According to SevenNet-0 (machine-learned potential), SrLaAg2Ga2 (space group P-3m1) has an E_form of -0.44 eV per atom.
According to HSE, ordered HgS0.25Te0.75 (space group #12) has an E_form of -0.04 eV per atom.
At the MS-PBEl level, ordered Ga0.5Al0.5As0.5Sb0.5 (space group #156) shows an E_form of -0.28 eV per atom.
According to GGA-PBEsol, InB4AsSb4 (space group R3m) has an E_form of 0.33 eV per atom.
According to MACE-MPA-0+D3(BJ) (machine-learned potential), LiAlSi2O6 (space group #21) has an E_form of -2.99 eV per atom. As measured, LiAlSi2O6 (α-spodumene, C2/c) has a formation enthalpy of -3055 kJ/mol, or -3.166 eV/atom.
According to HSE, In2Ga5Sb4As3 (space group Cm) has an E_form of -0.29 eV per atom.
At the RPA@r2SCAN level, HfTi2AlB (space group #123) shows an E_form of -0.36 eV per atom.
At the PET-OMat-S (machine-learned potential) level, Mg3Ni2Cu (space group Cmmm) shows an E_form of -0.13 eV per atom.
According to PET-OMat-S (machine-learned potential), Cs3TaSeTe3 (space group #160) has an E_form of -0.93 eV per atom.
At the MS-B86bl level, MgTi4InN2 (space group P-6m2) shows an E_form of -0.96 eV per atom.
At the GGA-PBEsol level, ZnAgSb (space group #129) shows an E_form of 0.05 eV per atom.
According to GGA-PBEsol, W2MoGeC4 (space group #156) has an E_form of 0.55 eV per atom.
At the optB88-vdW level, ordered Zr0.25Ti0.75Si (space group #6) shows an E_form of -0.72 eV per atom.
According to PET-OMat-S (machine-learned potential), ordered Nb0.5Ta0.5W0.5Mo0.5 (space group #35) has an E_form of -0.06 eV per atom.
At the MACE-MPA-0 (machine-learned potential) level, Nb5Ru3 (space group P4/mmm) shows an E_form of -0.17 eV per atom.
At the GGA-PBEsol level, Zr4N (space group Cmmm) shows an E_form of -0.78 eV per atom.
According to r²SCAN, RbCN (space group #59) has an E_form of -0.41 eV per atom. When RbCN (Fm-3m) is measured, the formation enthalpy is -117 kJ/mol (298.15 K).
At the MACE-MPA-0 (machine-learned potential) level, ordered Cd0.75Zn0.25S (space group #160) shows an E_form of -0.67 eV per atom.
At the r²SCAN level, CsTe (space group #55) shows an E_form of -1.09 eV per atom.
According to r²SCAN, LiTaPtCd (space group F-43m) has an E_form of -0.34 eV per atom.
According to rev-vdW-DF2, ordered GaSbSe0.5S0.5Te2 (space group #10) (remark: doubtful: it includes the strain energy of another functional's geometry) has an E_form of -0.19 eV per atom.
According to r²SCAN, HfZr2SnO8 (space group #111) has an E_form of -3.24 eV per atom.
At the HSE level, SnZnSe2 (space group #8) shows an E_form of -0.53 eV per atom.
At the r2SCAN+rVV10 level, ordered In0.75Ga0.25Se0.75S0.25 (space group #8) (remark: doubtful: it includes the strain energy of another functional's geometry) shows an E_form of -0.67 eV per atom.
At the r2SCAN+SOC level, Al6N2PAs3 (space group #156) (remark: doubtful: it includes the strain energy of another functional's geometry) shows an E_form of -0.59 eV per atom.
According to HSE, ordered In0.5Al0.5P0.25Sb0.5As0.25 (space group #25) has an E_form of -0.33 eV per atom.
According to TM, Y2PtAu (space group #123) has an E_form of -0.92 eV per atom.
At the GGA-PBEsol level, ZrTaHf2 (space group #225) shows an E_form of 0.16 eV per atom.
At the HSE level, HfSe (space group #216) (remark: doubtful: it includes the strain energy of another functional's geometry) shows an E_form of -0.39 eV per atom.
According to BLYP, NaLa2TaS4O2 (space group #1) has an E_form of -2.29 eV per atom.
According to WC, Sn2GeSi7 (space group Imm2) (remark: doubtful: it includes the strain energy of another functional's geometry) has an E_form of 0.09 eV per atom.
According to optB88-vdW, LaPt4Ag (space group #187) has an E_form of -0.63 eV per atom.